SiH[N(CH3)2]3 at a temperature of 180 °C; PySCF (B3LYP, small basis); transition-state energy on oxide: 0.56 eV; ΔE of reaction on oxide: -0.73 eV; log10 of the exposure required to coat the hole, in Pa·s: 9.33; base-10 logarithm of the coverage fraction on the slower surface: -8.66
Pr₂FeCoSi₆ in Cm; r2SCAN meta-GGA (remark: 4f moments left out); net spin moment: 0.00 μB/atom